{"formula": "boron monoarsenide", "case": "Ge diffusing interstitially, zinc-blende, q = 0", "xc": "HSE", "remark": "this method missed its lab check", "E_mig for diffusion in three dimensions [eV]": 2.03}